First-principles data

With PBE, we obtain for KAlSeS [Pna2$_{1}$] a D$_{calc}$ of 2.61 g/cm3, an energy relative to the most stable decomposition products of 29 meV/atom and an energy of cohesion of 3.67 eV atom⁻¹. With PBE, we obtain for NaMnZr2F11 [C2/m] a D$_{calc}$ of 3.41 g/cm3, an energy relative to the most stable decomposition products of -12 meV/atom and an energy of cohesion of 5.38 eV atom⁻¹.